Within DFT-r2SCAN, PbZrMoO6 [R3m] is found to have an atomic volume of 14.5 Å³/atom.

A (311) slab of AlCr2Te4 [Fd-3m] was studied in DFT-r2SCAN, where its workfunction equals 4.97 eV.

Within rev-vdW-DF2, Pb3AuSbS5 [Cm] is found to have a formation energy per atom of -0.39 eV per atom.

CaNiCo2O6 [Cmcm] was studied in DFT-r2SCAN, where its r2SCAN electronic dielectric constant equals 7.29.